DFT results

As substituting for P in PNO in I212121 (1 in 12) was studied in HSE06, where its a-axis length equals 4.512 angstrom, its lattice parameter b equals 4.841 angstrom, its cell length c equals 7.056 angstrom, its ⟨d_NN⟩ (dopant site, 4-fold coordination) equals 1.716 angstrom and its volume change per atom equals 1.424 %. Within GGA-PBEsol, BaIn₃Sr₂ in P4/mmm, #123 (remark: without LO-TO splitting) is found to have a highest optical phonon frequency at Γ of 113 cm⁻¹. Within SevenNet-0 (machine-learned potential), ordered Hf₀.₅Ti₀.₅PdGe₂ in P4mm, #99 is found to have an atomic volume of 16.8 Å³/atom. Within r²SCAN, a V_Si⁰ center in RuSi₂Ta₂ in C2/m, #12 (relative to the pure elements, supercell of 30 atoms) is found to have a formation energy of 3.24 eV.